Calculations on PtMo2VS8 (P2/m) with r2SCAN+rVV10 yield a mean distance from the S site to its 3 nearest neighbours of 2.403 Å.